With r²SCAN, we obtain for an O atom (bonded to 1 In and 3 Zn; 3.89 Å from the defect) at interstitial H (charge +1; as a hydroxyl; nearest metals Zn at 2.5 Å, Zn at 2.5 Å, Zn at 2.5 Å, Zn at 2.6 Å and Zn at 2.8 Å) in amorphous In-Ga-Zn oxide (In:Ga:Zn = 5:1:6) (remark: not checked against measurements; a learned potential made the glass; includes a lasting rearrangement of the glass; without the cell's charged background, about 0.2 eV higher per unit of positive charge; with the core hole its sign may differ) an initial-state O 1s core-level shift (CLS) from the mean O binding energy in the defect-free film of 0.36 eV and an initial-state O 1s core-level binding energy shift relative to the same atom in the defect-free structure of -0.05 eV.